When the tetragonal Ti5MnRh4(101) surface (P4/mmm, No. 123) (5.8 Å film) is calculated with HSE03, the N(E) within ~0.2 eV of E_F is 0.647 states/eV per atom.

When a thin (010)-oriented layer of RuSnSe (about 9 Å thick (on the ordered crystal's own axes)) is calculated with MS1, the work function φ is 4.44 eV.

When a neutral Mn monovacancy in a sheet of MnSnS4 (36-atom cell) is calculated with HSE, the distance between the outermost atomic planes is 2.870 angstrom, the avg. 1NN radial relaxation around the defect (+ outward, − inward) is 0.150 angstrom and the maximum host-atom displacement is 0.289 angstrom.

When orthorhombic InRhO3 (Pnma, No. 62) is calculated with MACE-MPA-0+D3(BJ) (machine-learned potential), the formation energy per atom is -1.26 eV per atom.

We ran r²SCAN on a neutral O monovacancy (5-fold site) in cubic Mg6GaO8 (Fm-3m, No. 225) (30-atom cell) and found that its avg. 1NN radial relaxation around the defect (+ outward, − inward) is 0.178 angstrom and its maximum host-atom displacement is 0.197 angstrom.

When the monoclinic TlAsSe3(100) surface (P21, No. 4) (19.1 Å film) is calculated with HISS, the theoretical minimum direct band gap is 1.657 eV.

When As substituting for P in LiBaPO4 (Cc) (1 in 6) is calculated with optB88-vdW (remark: doubtful: it includes the strain energy of another functional's geometry), the substitution energy E_sub is 4.67 eV.

We ran r²SCAN on the tetragonal YTi2Co3(110) surface (P4/mmm, No. 123) (4.2 Å film) and found that its mean NN distance is 2.357 angstrom, its extent of the slab's atomic coordinates along the surface normal is 2.640 angstrom and its shortest nearest-neighbor distance is 2.219 angstrom.

When La substituting for Sr in BaSrSnO4 (Cmcm) (1 in 6) is calculated with vdW-DF-C09 (remark: doubtful: it includes the strain energy of another functional's geometry), the substitution energy E_sub is -0.18 eV.

We ran r²SCAN on Ge incorporated on the Ta sublattice in cubic potassium metatantalate (KTaO3) (Pm-3m, No. 221) (1 in 7) and found that its substitution energy E_sub is 7.41 eV.

We ran r²SCAN on tetragonal Al4SnSiTe2 (I-4, No. 82) and found that its polycrystalline transverse sound velocity is 2.812 km/s and its Debye temperature derived from elastic moduli is 305.4 K.

We ran GGA-PBEsol on Nb incorporated on the Zr sublattice (site 2 of 2) in tetragonal ordered Hf0.25Zr0.75O2 (I-42m, No. 121) (1 in 12) and found that its net spin magnetic moment per cell is 0.998 μB and its highest spin magnetic moment among all atomic sites is 0.713 μB.